DFT (r2SCAN) run on RuCuGa2 in Cmme, no. 67 finished: permittivity at 633 nm (ε1) = 11, permittivity at 633 nm (ε2) = 15
DFT (r2SCAN) run on ScHf2InC in P4/mmm finished: permittivity at 633 nm (ε1) = 18, permittivity at 633 nm (ε2) = 14
DFT (r2SCAN) run on YAu2Bi in Fm-3m, no. 225 finished: permittivity at 633 nm (ε1) = -8.7, permittivity at 633 nm (ε2) = 22
DFT (r2SCAN) run on AuBiAs in P3m1, no. 156 finished: permittivity at 633 nm (ε1) = -39, permittivity at 633 nm (ε2) = 23
DFT (r2SCAN) run on BaHf2CuAs4 in Cmcm, no. 63 finished: permittivity at 633 nm (ε1) = 7.0, permittivity at 633 nm (ε2) = 17
DFT (r2SCAN) run on Sc2Mg3Ru in P4/mmm, no. 123 finished: permittivity at 633 nm (ε1) = -13, permittivity at 633 nm (ε2) = 21
DFT (r2SCAN) run on AgCu2SbS4 in I-42m finished: permittivity at 633 nm (ε1) = 7.7, permittivity at 633 nm (ε2) = 4.5
DFT (r2SCAN) run on PdSbTe in P213 finished: permittivity at 633 nm (ε1) = 3.1, permittivity at 633 nm (ε2) = 22
DFT (r2SCAN) run on La3Y2Rh2 in C2/m, no. 12 finished: permittivity at 633 nm (ε1) = -2.8, permittivity at 633 nm (ε2) = 16
DFT (r2SCAN) run on ScHf5Zr6 in Cmmm, no. 65 finished: permittivity at 633 nm (ε1) = -6.3, permittivity at 633 nm (ε2) = 16
DFT (r2SCAN) run on IrPt5Zn6 in P2/m finished: permittivity at 633 nm (ε1) = -6.1, permittivity at 633 nm (ε2) = 15
DFT (r2SCAN) run on Rh2Zn in C2/m finished: permittivity at 633 nm (ε1) = -11, permittivity at 633 nm (ε2) = 33
DFT (r2SCAN) run on Ti3VGa2C2 in P3m1, no. 156 finished: permittivity at 633 nm (ε1) = 6.9, permittivity at 633 nm (ε2) = 20
DFT (r2SCAN) run on CaAu2Al in Pnma, no. 62 finished: permittivity at 633 nm (ε1) = -4.1, permittivity at 633 nm (ε2) = 17
DFT (r2SCAN) run on PtAu2Al6 in Immm, no. 71 finished: permittivity at 633 nm (ε1) = -11, permittivity at 633 nm (ε2) = 2.8
DFT (r2SCAN) run on LaMgIn5 in P4/mmm finished: permittivity at 633 nm (ε1) = -17, permittivity at 633 nm (ε2) = 17
DFT (r2SCAN) run on In2Sn in R-3m finished: permittivity at 633 nm (ε1) = -40, permittivity at 633 nm (ε2) = 29
DFT (r2SCAN) run on Cu2Ag2Au7 in Imm2, no. 44 finished: permittivity at 633 nm (ε1) = -11, permittivity at 633 nm (ε2) = 7.5
r2SCAN+rVV10 run on BaSrRhCu in R3m, no. 160 finished: permittivity at 633 nm (ε1) = 0.90, permittivity at 633 nm (ε2) = 14
DFT (r2SCAN) run on Ba5Al5Sn in P-6m2, no. 187 finished: permittivity at 633 nm (ε1) = 2.3, permittivity at 633 nm (ε2) = 19
r2SCAN+rVV10 run on Ag2ZnGeTe4 in I-42m finished: permittivity at 633 nm (ε1) = 8.9, permittivity at 633 nm (ε2) = 4.2
DFT (r2SCAN) run on Sr2NiZnGa2 in Ibam, no. 72 finished: permittivity at 633 nm (ε1) = -6.0, permittivity at 633 nm (ε2) = 15
DFT (r2SCAN) run on LaMg3Rh in P21/m finished: permittivity at 633 nm (ε1) = -8.5, permittivity at 633 nm (ε2) = 18
DFT (r2SCAN) run on Mg3Pd3In in R-3m, no. 166 finished: permittivity at 633 nm (ε1) = -14, permittivity at 633 nm (ε2) = 6.4